First-principles data

According to optB86b-vdW, the AbbA AcB structure of the antiparallel (AP) bilayer with MgCl2 above GaS (stacking written from the bottom layer up, anion sites capitalized, lattice mismatch fully accommodated by strain) (remark: not checked against measurements) has a total energy relative to the AbbA BaC-stacked bilayer of 53.24 meV per unit cell, an interlayer spacing d (between the facing atomic planes) of 3.665 Å and a change in electrostatic potential from the bottom vacuum to the top vacuum of 51.6 mV. At the rev-vdW-DF2 level, single-layer GaSe capped with an antiparallel MgBr2 monolayer in the AbbA CbA arrangement (stacking written from the bottom layer up, anion sites capitalized, lattice mismatch fully accommodated by strain) (remark: not checked against measurements; sensitive to the choice of valence shells) shows a total energy relative to the AbbA BaC-stacked bilayer of -1.99 meV per unit cell and an interlayer spacing d (between the facing atomic planes) of 3.250 Å. According to optB86b-vdW, a bilayer of PtSSe (S-Pt-Se from the bottom) on GaS midway between AbbA BaC and AbbA CbA stacking (stacking written from the bottom layer up, anion sites capitalized, lattice mismatch fully accommodated by strain) (remark: not checked against measurements; sensitive to the choice of valence shells) has a total energy relative to the AbbA BaC-stacked bilayer of 11.99 meV per unit cell and an interlayer spacing d (between the facing atomic planes) of 3.096 Å.